We ran PBEsol on an Al-for-Si substitution (site 1 of 2) in ordered Ge0.75Si0.25 [P3m1] (substituted fraction x = 1/8) (remark: doubtful: it includes the strain energy of another functional's geometry) and found that its energy of substitution is 0.28 eV.

We ran PBEsol on a Pt-for-Ru substitution in lanthanum ruthenium aluminum boride (LaRu2Al2B) [P4/mmm] (substituted fraction x = 1/8) and found that its a is 4.173 Å, its unit cell dimension c is 5.676 Å, its doped-site bond distance d_avg, averaged over the 2 nearest neighbours is 2.130 Å and its volume change per atom is 0.349 %.

When the neutral Al vacancy in ordered Al0.5Ga0.5N [P-4m2] (32-atom cell, chemical potentials of the pure elements) is calculated with PBEsol+D3 (remark: doubtful: it includes the strain energy of another functional's geometry), the energy of formation is 8.86 eV.

When the neutral Al vacancy in copper indium aluminum oxide (Cu3In2AlO6) [P-3m1] (periodic cell with 48 atoms) is calculated with PBEsol (remark: doubtful), the total spin moment per cell is 2.999 μ_B.